Calculated properties

r²SCAN50 gives CaPb2Br2Cl4 in Cm (remark: doubtful: it includes the strain energy of another functional's geometry) an E_mix (ref. CaPb2Br6 and CaPb2Cl6, both C2/m) of -0.163 meV/atom.